Simulation summary

Cs<sub>2</sub>Y<sub>2</sub>MgZnSe<sub>6</sub> (space group Amm2)
functional: optB88-vdW
electron band mass: 0.60 m_0

KRbAl<sub>2</sub>S<sub>4</sub> (space group Pm)
functional: PBEsol
electron band mass: 0.37 m_0

Na<sub>2</sub>LiSb (space group F-43m)
functional: TASK
electron band mass: 0.32 m_0

HfSn<sub>2</sub>SSe<sub>5</sub> (space group P3m1)
functional: mBEEF
electron band mass: 0.45 m_0